| Crystal | Symmetry | System | Functional | Remark | Result |
|---|---|---|---|---|---|
| rhombohedral AuBi2Sb | R-3m, No. 166 | - | LDA | - | density of states within about 0.2 eV of the Fermi energy 0.476 states/eV per atom; average Fermi velocity 11.80 10⁵ m/s |
| monoclinic Cu2HgSnS2Se2 | C2, No. 5 | - | MS-B86bl | - | calculated E_gap (HOMO-LUMO) 0.000 eV |
| (11-20)-oriented trigonal SrNiTeO6 surface | P312, No. 149 | 7.5 Å slab | r2SCAN+rVV10 | doubtful: the cells may be in different spin or electronic states, so their differences needn't come from the stated change | electron affinity 5.9 eV |
| delafossite copper gallium oxide | - | vanadium dopant on a gallium site, dopant: V, 14.3% | r2SCAN | - | a-axis lattice constant 2.987 angstrom; c 17.16 angstrom; average distance from the impurity site to the 6 nearest atoms 2.026 angstrom; volumetric strain based on volume per atom 0.672 % |